tellurium dioxide (TeO2) [P212121] / r2SCAN+rVV10 / formation energy: -1.12 eV per atom; vs measured: TeO2 (P41212): formation enthalpy -77.69 kcal/mol (298 K)
As4Co3Sn3 [P21/c] / r2SCAN+rVV10 / density: 7.74 g/cm³ / energy above competing phases: 59 meV/atom / cohesive energy: 3.89 eV/atom / states at Fermi level: 0.27 per eV per atom
AuNbSe4 [P63/mmc] / r2SCAN+rVV10 / magnetic moment: 0.00 μB per atom
Ag2SbZn [P-3m1] / r2SCAN+rVV10 / volume: 20.1 Å³ per atom
Ge3N5Y [P213] / r2SCAN meta-GGA / magnetic moment: 0.00 μB per atom
GaSc [Cmcm] / r2SCAN meta-GGA / shear modulus: 52 GPa / Young's modulus: 129 GPa
Au2Se [P4/nmm] / r2SCAN+rVV10 / density: 10.91 g/cm³ / cohesive energy: 3.40 eV/atom / states at Fermi level: 0.004 per eV per atom
MgCu23Al8 [Fm-3m] / r2SCAN meta-GGA / magnetic moment: 0.00 μB per atom
B3MnRe6 [P63mc] / DFT (PBEsol) / largest atomic moment: 0.87 μB / magnetisation: 0.00 T / size of the spin polarisation at Fermi level: 0.00 % / lead of parallel spins over the best other order: -6 meV per magnetic atom
S6Sb2Si [Fdd2] / r2SCAN+rVV10 / volume: 26.6 Å³ per atom
AuGeNbO5 [Cm] / r2SCAN meta-GGA / formation energy: -1.79 eV per atom
In2SnO5 [P-1], no spin / r2SCAN+rVV10 / volume: 12.3 Å³ per atom
N2SSe2Y4 [C2/m] / r2SCAN meta-GGA / magnetic moment: 0.00 μB per atom
Li8Mn3O15Sn4 [Cm] / r2SCAN+U / calculated band gap: 1.61 eV
molybdenum monoboride (MoB) [Fm-3m] / r2SCAN meta-GGA / density: 8.06 g/cm³ / energy above competing phases: 279 meV/atom / cohesive energy: 6.16 eV/atom / states at Fermi level: 0.46 per eV per atom; vs measured: MoB (α, tetragonal, I41/amd): density 8.77 g/cm³ (theoretical density)
AlFeGaIn2NO6 [P63mc] / r2SCAN+U / calculated least direct gap: 2.03 eV